| compound | space group | theory | result |
|---|---|---|---|
| monoclinic Cu4Fe2O5 | Pc | r²SCANh | cell volume per atom 13.9 Å3/atom |
| cubic LiHgTl3Sb4 | P-43m | r²SCAN+rVV10 | cell volume per atom 32.8 Å3/atom |
| trigonal CdSb4Se4 | P-3m1 | r²SCAN+D4 | formation energy per atom -0.29 eV per atom |
| orthorhombic InGaV2O6 | Pna2_1 | hybrid DFT (HSE06) | calculated bandgap 2.53 eV |